Simulation summary

Formula  Space group  System  Theory  Remark  Surface energy σ [J/m2]
Bi2O2Se  No. 139  (101) surface, 11.1-Å-thick slab  DFT (r2SCAN)  doubtful: it includes the strain energy of another functional's geometry  0.4